Computed values

Mg5Pt6In (space group Immm, #71) | r2SCAN meta-GGA | volume: 15.8 Å^3/atom